DFT results

r²SCAN ΔSCF on r²SCAN+rVV10 geometries gives a C atom (bonded to H, 2 C and Ru, and to Ti of the surface; C-C 1.49 Å, C-Ru 2.23 Å, C-surface Ti 2.39 Å) of intact adsorbed RuCp2 on clean C54-TiSi2(001) slab (at a coverage of 0.64/nm²) (remark: not checked against measurements; the thin slab distorts; the surface is metastable, as it has a lower form; partly dissociated, with a bond stretched by over 18%) a core-level C 1s binding-energy shift (relative to C bonded to H, 2 C and Ru in gaseous RuCp2, after adding the adsorbate-free surface's work function) of -1.92 eV, an initial-state part of the C 1s shift (relative to C bonded to H, 2 C and Ru in gaseous RuCp2, after adding the adsorbate-free surface's work function) of 0.33 eV and a final-state (screening) part of the C 1s shift (relative to C bonded to H, 2 C and Ru in gaseous RuCp2, after adding the adsorbate-free surface's work function) of -2.25 eV.
PBEsol at r²SCAN's lattice gives Sc on Hf's site next to interstitial H in monoclinic HfO2 (P21/c) (charge 0, C1 symmetry) a bond length H-O (at the defect) of 1.011 Å and a distance H···O (to the nearest acceptor that the defect's H faces) of 1.71 Å.
rev-vdW-DF2 gives H2 adsorbed on Ir(111) precovered with 5.8 I per nm² (1.03 nm² cell) (remark: an adsorbed state may be short-lived; only a state on top of the layer, and a chemisorbed one may have been missed) a net Bader charge on the adsorbate of -0.02 e, a work function change on adsorption of -0.01 eV and a highest harmonic wavenumber of the adsorbate of 4212 cm-1.
r²SCAN with semicore states gives an O atom (bonded to 2 In and 2 Zn at 2.04 to 2.29 Å) in amorphous oxide with a metal composition of In:Ga:Zn = 5:1:6 (no defects, quench #3) (remark: such values missed their lab check; a learned potential made the glass) a quadrupole coupling C_Q of ¹⁷O of 3.84 MHz.
DFT (LDA) predicts that vacancy-compensated Sr-doped Pca2₁ ZrO2, Sr on 3.12% of cation sites and vacancies on 1.56% of O sites ((111) film, -1% biaxial strain, one Zr31SrO63 SQS) (remark: not checked against measurements) has a calculated band gap (counting any defect levels) of 3.50 eV.
CCSD(T)//ωB97X-D3(BJ) gives the gas-phase ion-pair dissociation e⁻ + GaOF → GaF⁺ + O⁻ + e⁻ (remark: not checked against measurements) a thermochemical threshold energy at 0 K of 12.12 eV.
PBEsol ΔSCF on r²SCAN+rVV10 geometries predicts that a Cl atom (in Cl3OW; bonded to W, and to Al and 2 Ru of the surface) of reacted WOCl4 (split into Cl3OW (on Al and Ru) and Cl (on Al and Ru)) on clean RuAl(110) surface (at a coverage of 1.00/nm²) (remark: its lab check passed, but had no case like this; other products may be lower) has a core-level Cl 2p3/2 binding energy (from the Fermi level, calibrated to one measured line) of 199.04 eV.
r²SCAN on r²SCAN+rVV10 geometries predicts that a vacuum-separated ZrO2 (100) slab containing 6 cation planes and constructed from the non-centrosymmetric orthorhombic structure (space group Pca2_1) (top and bottom surfaces each with 1 adsorbed NH3 per 26 Å² cell, polar direction c) (remark: not checked against measurements) has a surface energy (mean of both faces, relative to the crystal and free NH3 at 0 K) of 0.85 J/m2, an energy relative to the bulk monoclinic (P21/c) phase and free NH3 at 0 K of 278.2 meV per cation, an energy of the crystal that it was cut from relative to the bulk monoclinic (P21/c) phase of 50.0 meV per cation and an energy change from the bare film (per NH3 taken up, negative if favorable) of -1.048 eV.
ωB97M-V//ωB97X-D3(BJ) gives gaseous TaCl4(NSi2H6) (name: tetrachloro(disilylamido)tantalum) (remark: not checked against measurements) a vertical ionization energy of 10.51 eV, an adiabatic ionization energy of 9.36 eV, a vertical electron affinity of 2.13 eV, an adiabatic electron affinity of 2.46 eV and an anion vertical detachment energy of 2.82 eV.
r²SCAN+rVV10 gives wurtzite GaN with Sc on 16.7% of the cation sites ((0001) film at +1% biaxial strain, one quasi-random Ga40Sc8N48 cell, single domain) (remark: not checked against measurements) a piezoelectric constant e33 of 1.44 C/m², a piezoelectric constant e31 of -0.43 C/m², a piezoelectric constant e15 of -0.23 C/m² and a piezoelectric constant e31,f of a clamped film of -0.98 C/m².
ωB97M-V//r²SCAN+rVV10 gives the reaction [C2H5O]* + MoO2Cl2 → Cl* + [C2H5O]MoO2Cl at a full inhibitor layer of ethanol (bound by EtOH + OH* → C2H5O* + H2O; 3.4 per nm²), less one molecule per cell, on amorphous WO3 slab with a surface OH density of 4.1 per nm², modeling the native oxide on tungsten (1.46 nm² periodic slab model) (remark: not checked against measurements; one patch of a glass that a learned potential made) a reaction energy (from the separated reactants to the adsorbed products) of -0.54 eV and a reaction energy (from the separated reactants to the separated products) of 0.37 eV.
scalar-relativistic ωB97M-V predicts that a pair of neutral Nb atoms in vacuum (energies in the center-of-mass system, collision at zero impact parameter, lowest state found) (remark: not checked against measurements) has a distance of closest approach (at 1 eV) of 1.653 Å, a distance of closest approach (at 3 eV) of 1.600 Å, a distance of closest approach (at 10 eV) of 1.489 Å, a distance of closest approach (at 30 eV) of 1.333 Å, a distance of closest approach (at 100 eV) of 1.116 Å and a distance of closest approach (at 300 eV) of 0.903 Å.
DFT (r2SCAN) gives a Fe_i center in 4H-SiC (P63mc, no. 186) (spin-polarized, total moment 0 μB at charge state +2 and 1 μB at charge state +1, not the lowest-energy structure but a metastable one at charge state +1) (remark: such barriers missed their lab check, and real ones can be far lower) a Marcus capture barrier (electron capture at charge +2) of 1.18 eV, a classical capture barrier from the configuration-coordinate curves (hole capture at charge +1) of 0.21 eV and a Marcus capture barrier (hole capture at charge +1) of 0.23 eV.
LAK on r²SCAN geometries gives an O atom (bonded to 3 In and 1 Ga; 3.92 Å from the defect) at interstitial H (charge -1; as a hydroxyl; nearest metals In at 2.4 Å, In at 2.6 Å, In at 2.7 Å, In at 2.8 Å and Ga at 3.1 Å) in amorphous InGaO_x (In/Ga = 2/1) (remark: such values missed their lab check; a learned potential made the glass; metals trap two of the electrons, and in HSE06 such forms are almost never as stable as charge +1) a quadrupole coupling C_Q of ¹⁷O of -1.97 MHz.
RPBE//rev-vdW-DF2 predicts that the ring opening of adsorbed cyclo[CHCHCHCHCHCHCHCH] to adsorbed CHCHCHCHCHCHCHCH on Cu(111) (remark: not checked against measurements) has a reaction energy (each species adsorbed separately) of 1.28 eV.
RPBE//rev-vdW-DF2 predicts that the decomposition of chemisorbed or physisorbed CH3C(O)CHCCH2 to surface-bound CH3C(O)CHCCH and H on Al/Ir-terminated IrAl(110) (remark: not checked against measurements) has a reaction energy (each species adsorbed separately) of -0.25 eV.
ωB97X-D3(BJ) predicts that gaseous MoF5(NHtBu)⁺ (doublet, cation of: (tert-butylamido)pentafluoromolybdenum) (remark: the ion is at best metastable) has a highest Hirshfeld spin population on one F atom of 0.02 and a Hirshfeld spin population on the tert-butylamido ligand of 0.93.
transition-state theory on optB88-vdW//r²SCAN+rVV10 predicts that bis(2,4-dimethylpentadienyl)ruthenium adsorbed on a full inhibitor layer of acetylacetone (enol) (bound by Hacac → C5H7O2* + ½ H2; 2.5 per nm²), less one molecule per cell, on Ru(0001) (clean surface) (in-plane cell area 1.57 nm², pressure of the gas 10 Pa) (remark: not checked against measurements; with estimated vibrations) has a log10 of the equilibrium fractional coverage by the intact molecule, ignoring reactions (250 °C) of -4.3.
LAK on r²SCAN geometries predicts that an O atom (bonded to 4 Zn; 3.59 Å from the defect) at an O vacancy holding one H (charge -1; as H on metal; the missing O was bonded to 2 Ga and 1 Zn; nearest metals Ga at 1.8 Å, Zn at 1.9 Å, Ga at 2.7 Å, Ga at 3.1 Å and Ga at 3.4 Å) in amorphous In-Ga-Zn oxide (In:Ga:Zn = 1:1:4) (remark: such values missed their lab check; a learned potential made the glass; it may ionize in a larger cell; metals trap two of the electrons, and in HSE06 such forms are almost never as stable as charge +1; the sign means little, as η is near 1) has a quadrupole coupling C_Q of ¹⁷O of -2.54 MHz.
r²SCAN on HSE06 geometries predicts that a Ga_Hf center in hafnium zirconium oxide HfZrO4 (Pc, no. 7) (polar orthorhombic phase, Hf and Zr in alternate (001) planes, charge -2, spin 1/2, about C1 symmetry, nucleus: O with 1 Ga at 1.96 Å, 1 Hf at 2.07 Å and 1 Zr at 2.09 Å, 1.96 Å from the atom with the most spin) (remark: this charge is never the stable one) has a net spin on the atom (in its Voronoi cell) of 0.064 electrons.
DFT (r2SCAN) gives the L12 Al3Sc(111) / 2 atomic planes of rock-salt TiN(001) / L12 Al3Sc(111) junction (bottom → top, 3:10:3 in-plane cells, strain ε_max = 2.3%, 0° between close-packed rows, aligned leads) (remark: an idealized interface) a net Bader charge per area of the lower Al3Sc of 0.9 e/nm², a net Bader charge per area of the TiN of -1.9 e/nm² and a net Bader charge per area of the upper Al3Sc of 0.9 e/nm².
r²SCAN+rVV10 gives the reaction Ru(tmm)(CO)3 → Ru(CO)3* + tmm* (Ru(tmm)(CO)3 = tricarbonyl(trimethylenemethane)ruthenium) on W(110) (clean surface) (1.13 nm² periodic slab model) (remark: not checked against measurements) a reaction energy (from the separated reactants to the adsorbed products, with the surface annealed) of -6.42 eV.
DFT (r2SCAN) predicts that glide on (112) with slip vector 1/2[11-1] in intermetallic RhAl (Pm-3m, no. 221) (remark: not checked against measurements) has a greatest restoring stress (relaxed only along the normal) of 15.34 GPa and a fault energy after the whole slip (relaxed only along the normal) of 1567 mJ/m².
DFT (LDA) predicts that polar orthorhombic (Pca21) HfO2 with Sc on 12.5% of the cation sites and Ta on 12.5% of the cation sites (stress-free, one quasi-random Hf24Sc4Ta4O64 cell) (remark: not checked against measurements) has a mean optical permittivity of 5.31.